Computed values

rev-vdW-DF2 predicts that a single Ge-for-Ta substitution 3.7 Å deep in the N-terminated ε-TaN(10-11) slab (remark: metastable, as a structure with a displaced host atom lies lower) has a shortest Ge–Ta distance of 2.90 Å.